DFT results

- TiSiC2 (P3m1), point defect Ti_Si^× (site 2 of 2), under -1.5% of biaxial strain in the (0001) plane (on the ordered crystal's own axes), 32-atom cell: PBE0 calculated widest gap near the Fermi level 2.633 eV, calculated gap between filled and empty levels 2.633 eV